Calculated properties

compound, symmetry, system, functional, remark, electron effective mass m* [m₀], measured
NaLi3Nb4O12, Im-3m, -, r2SCAN, doubtful, 0.42, -
Ta2NbAsO10, Cm, -, SCAN, -, 0.99, -
C-type Lu2Si2O7, -, "+2.25% shear, axes [001] and [010]", PBEsol, -, 0.46, -
NaCaIrH6, P4/nmm, "+1.6% biaxial strain in the (001) plane, other dimensions held", r2SCAN, -, 0.54, -
C16H48Ge4Al2P2, P-1, -, rVV10, doubtful, 2.91, -
α-N, Pa-3, -, rev-vdW-DF2, -, 1.79, -
wurtzite CdS, -, biaxially strained by -2% in the (10-10) plane, rSCAN, -, 0.15, "unstrained CdS (hexagonal, P63mc): electron mass = 0.21 m_e"
Cs2TlCl5, I4mm, -, HSE06, -, 0.71, -
CaPbTl2Se2Br2, R3m, +3.6% shear strain between [0001] and [11-20], rev-vdW-DF2, doubtful, 0.52, -
C4H12Ge, Pnma, -, rVV10, -, 0.53, -
Cs2AuH5, I4mm, "-3% biaxial strain in the (001) plane, other dimensions held", TASK, -, 0.89, -
C10H4F2O2S, Pnma, at p = 6 GPa, TASK, doubtful: the result may have an error that comes from the set-up or the analysis, 2.65, -